Simulation summary

- Ru_i in amorphous Si2N2O, charge state 0, averaged over the lowest-energy site in each cell: PBEsol on r²SCAN geometries (remark: not checked against measurements; a learned potential made the glass; the guest binds to a flaw of the glass in some cells; the glass settled further in some cells; this method may prefer other sites) E_sol (ref. bulk Ru) 2.82 eV, solution energy (atomic Ru reference) -4.95 eV
- V in Im-3m, O trapped at a vacancy, O next to 5 V, including the vacancy's formation, O taken from O2 gas: r²SCAN+rVV10 on rescaled r²SCAN geometries (remark: not checked against measurements; run without spin, though r2SCAN would give the crystal moments) solution energy without ZPE correction -2.61 eV, ΔE_sol (with r2SCAN ZPE correction) -2.57 eV
- metallic rhodium in Fm-3m, He_i, energetically most favorable site, chemical potential taken from gaseous He: PBEsol on rescaled r²SCAN geometries (remark: not checked against measurements) solution energy without ZPE correction 5.16 eV, ΔE_sol (with r2SCAN ZPE correction) 5.25 eV
- amorphous SiO2, one H2 molecule, at one cell's lowest site, centred 3.12 Å from the nearest atom of the undisturbed glass, closest contact H to O 2.80 Å: rev-vdW-DF2 on r²SCAN+rVV10 geometries (remark: not checked against measurements; a learned potential made the glass) ΔE_sol (free gas → dissolved state, negative if exothermic) -0.12 eV
- Li_i in amorphous Ru50Ta50, inserted into the largest voids, then relaxed, average over sites: RPBE on r²SCAN geometries (remark: not checked against measurements; a learned potential made the glass) E_sol (ref. bulk Li) 0.89 eV
- niobium subnitride in P-31m, Ru_i: optB86b-vdW on r²SCAN geometries (remark: not checked against measurements; a lower, disordered structure isn't counted) dissolution energy of Ru, referenced to bulk Ru 5.84 eV
- an extra Na atom in amorphous TiN, relaxed from the largest voids, mean over sites: PBEsol on r²SCAN geometries (remark: not checked against measurements; a learned potential made the glass; the glass settled further at some sites) E_sol (ref. bulk Na) 0.89 eV
- OSG (SiCOH) with one methyl group per Si atom (modeled as Si22C22O33H66), one H2 molecule, lowest-energy interstitial site of one cell, centre 2.46 Å from the nearest pristine host atom, shortest nonbonded contact H···H 2.63 Å: rev-vdW-DF2 on r²SCAN+rVV10 geometries (remark: not checked against measurements; the glass is a bond-switching model) ΔE_sol (free gas → dissolved state, negative if exothermic) -0.12 eV
- bridged organosilica glass (SiCOH) with 25% CH2 and 75% O bridges (simulated as Si32C16O48H32), one triplet O2 molecule, at the minimum-energy site of one simulation cell, centre 2.75 Å from the closest atom of the guest-free glass, closest contact O···H = 2.65 Å: PBE0-D3(BJ) on r²SCAN+rVV10 geometries (remark: not checked against measurements; the glass is a bond-switching model; the search can miss sites where the gas takes an electron or reacts) ΔE_sol (free gas → dissolved state, negative if exothermic) -0.23 eV
- copper in Fm-3m, I_i, most stable site, I takes a site of Cu and pushes that atom out, I next to 13 Cu, host Cu displaced off the lattice sites, I taken from I2 gas: r2SCAN meta-GGA (remark: not checked against measurements; the small cell strains the interstitial, raising its energy) solution energy without ZPE correction 6.29 eV, dissolution energy including zero-point vibrational energy 6.31 eV
- Ge_i in amorphous Si3N4, +4 charge state, Fermi level at the middle of the gap, averaged over supercells using the most stable site in each: r2SCAN meta-GGA (remark: not checked against measurements; a learned potential made the glass; the guest binds to a flaw of the glass in some cells) E_sol (ref. bulk Ge) 7.11 eV, solution energy (atomic Ge reference) 3.24 eV
- Si27C18O45H54 model of organosilicate glass (SiCOH) with a methyl-to-silicon ratio of 2:3, one Ar atom, at the minimum-energy site of one simulation cell, centre 2.79 Å from the closest atom of the guest-free glass, closest contact Ar···H = 2.89 Å: r²SCAN+rVV10 (remark: not checked against measurements; the glass is a bond-switching model) ΔE_sol (free gas → dissolved state, negative if exothermic) -0.26 eV, zero-point energy correction to the solution energy 0.01 eV